## tetragonal BaCuGe3 (I4mm)
PBEsol results
softest optical mode frequency at q = 0 (negative if unstable): 100.1 cm^-1

## cubic Ba2RuAlO6 (Fm-3m)
v2-sregTM results
remark: not the ground state
highest spin magnetic moment among all atomic sites: 1.829 μB

## cubic Mo3Bi (Pm-3n)
PBEsol results
atomic volume: 17 Å³ per atom

## monoclinic LaBrClI (Pm), +3.38% shear strain between [100] and [010]
r2SCAN results
softest optical mode frequency at q = 0 (negative if unstable): 60.05 cm^-1

## rhombohedral Sr4As2HBr (R-3m)
PET-OMAD-S+D3(BJ) (machine-learned potential) results
atomic volume: 27 Å³ per atom

## rhombohedral CsKH2 (R3m)
vdW-DF results
electron band mass: 0.47 mₑ

## tetragonal LuNi2Si2 (I4/mmm), +2% uniaxial strain along [100]
PBEsol results
mean density of states in a window of roughly ±0.2 eV centred on E_F: 0.586 states/eV per atom
energy relative to the unstrained structure: 3.183 meV atom⁻¹
uniaxial stress (+ tensile, − compressive): 3.784 GPa

## Hf2SiO (P63/mmc), +1% biaxial strain in the (0001) plane
r2SCAN results
mean density of states in a window of roughly ±0.2 eV centred on E_F: 0.279 states/eV per atom
energy relative to the unstrained structure: 2.171 meV atom⁻¹
⟨σ_∥⟩ (tension positive): 2.368 GPa

## hexagonal K2HfH6 (P-62m), +1.5% biaxial strain in the (0001) plane
BLYP results
energy relative to the unstrained structure: 1.322 meV atom⁻¹
⟨σ_∥⟩ (tension positive): 1.171 GPa

## orthorhombic Ta3Mn3Ir3Al2Tl (Imm2)
r2SCAN results
hole effective mass m_h* harmonically averaged over directions: 0.393 mₑ
frequency of the highest optical mode at Γ in the computed cell: 325.8 cm^-1
mixing enthalpy with respect to F-43m TaMnIrAl and F-43m TaMnIrTl: 7.400 meV atom⁻¹

## tetragonal CaAg2Ge2 (I4/mmm), -2% uniaxial strain along [110]
HSE06 results
mean density of states in a window of roughly ±0.2 eV centred on E_F: 0.265 states/eV per atom
energy relative to the unstrained structure: 1.976 meV atom⁻¹
uniaxial stress (+ tensile, − compressive): -1.483 GPa

## InGaBSb3 (Cm)
r²SCAN-L results
mean density of states in a window of roughly ±0.2 eV centred on E_F: 0.027 states/eV per atom